Calculated properties

crystal & space group & case & functional & remark & result \\
\hline
Ni2P4Sr & Fddd, No. 70 & - & DFT (r2SCAN) & - & phonon energy below which half of the resistivity at 77 K lies 14 meV \\
CrMoS4 & P-6m2, No. 187 & at 600 K & r²SCAN+rVV10 & - & frequency below which heat is carried in 100 nm grains (50%) 117 cm-1; frequency below which heat is carried in 100 nm grains (90%) 189 cm-1 \\
Cr2MnO8 & P-3, No. 147 & at 300 K & r²SCAN+U+rVV10 & - & lattice thermal conductivity 5.5 W/(m K); isotopically pure lattice thermal conductivity 5.5 W/(m K); lattice thermal conductivity in 100 nm grains 3.8 W/(m K); lattice thermal diffusivity 2.4 mm²/s; isochoric heat capacity 2.25 MJ/(m³ K); heat capacity weighted anharmonic linewidth percent of frequency 2.0 \\
LiNaTe & Pnma, No. 62 & at 300 K & r²SCAN+rVV10 & - & frequency below which heat is carried in 100 nm grains (50%) 51 cm-1; frequency below which heat is carried in 100 nm grains (90%) 89 cm-1 \\
SrSn4(PO4)6 & R-3 & - & DFT (r2SCAN) & - & strongest Raman line 449 cm-1; strongest Raman line percent of area 32; strongest Raman line efficiency 81 ×10⁻⁹ per cm per sr; total Raman efficiency 250 ×10⁻⁹ per cm per sr; mean electronic permittivity 2.75 \\
BiSc2RuO8 & Cmmm & - & DFT (r2SCAN) & - & rms displacement at 298 K (Bi, a) 0.058 Å; rms displacement at 298 K (Bi, b) 0.075 Å; rms displacement at 298 K (Bi, c) 0.053 Å; rms displacement at 298 K (Sc, a) 0.074 Å; rms displacement at 298 K (Sc, b) 0.069 Å; rms displacement at 298 K (Sc, c) 0.061 Å \\
Ca2GaO5Rh & Cmc21, No. 36 & - & DFT (r2SCAN) & - & highest polar longitudinal frequency 700 cm-1 \\
PtSnS & Pca21 & - & DFT (r2SCAN) & signs depend on the cell's orientation & piezoelectric stress coefficient (e15) -0.16 C/m²; piezoelectric stress coefficient (e24) -0.07 C/m²; piezoelectric stress coefficient (e31) -0.31 C/m²; piezoelectric stress coefficient (e32) 0.00 C/m²; piezoelectric stress coefficient (e33) 0.07 C/m² \\
Sr2FeAl3O8 & P21 & - & r²SCAN+U and HSE06 & signs depend on the cell's orientation & piezoelectric stress coefficient (e14) -0.09 C/m²; piezoelectric stress coefficient (e16) -0.06 C/m²; piezoelectric stress coefficient (e21) -0.15 C/m²; piezoelectric stress coefficient (e22) -1.01 C/m²; piezoelectric stress coefficient (e23) -0.25 C/m²; piezoelectric stress coefficient (e25) -0.09 C/m² \\
Gd5O12Y3 & I212121, No. 24 & - & DFT (r2SCAN) & - & mean on site force constant (Gd) 244 N/m; mean on site force constant (Y) 228 N/m; mean on site force constant (O) 154 N/m \\
CrSi2 & Fddd, No. 70 & at 300 K & DFT (r2SCAN) & - & cubic forces at classical thermal displacements percent of harmonic 11; four phonon percent of heat carrying phonons scattering 5; tunnelling percent of conductivity 1 \\
Sb2Te5 & C2/m, No. 12 & hole carriers & r²SCAN with spin–orbit coupling & The undoped crystal's own electrons and holes change the coefficient by 10 μV/K or more up to 10¹⁹ per cm³ at 600 K and up to 10¹⁹ at 900 K, and the second set's often at heavier doping and lower temperature too. Those values, of which some even have their sign reversed, hang on the gap, and on giving electrons and holes the same relaxation time. r2SCAN usually makes a gap too narrow. HSE06 gives these bands a gap of 0.49 eV & Seebeck coefficient at 300 K (doping 1e+18 per cm³) 422 μV/K; Seebeck coefficient at 300 K (doping 1e+19 per cm³) 233 μV/K; Seebeck coefficient at 300 K (doping 1e+20 per cm³) 86 μV/K; Seebeck coefficient at 300 K (doping 1e+21 per cm³) 23 μV/K \\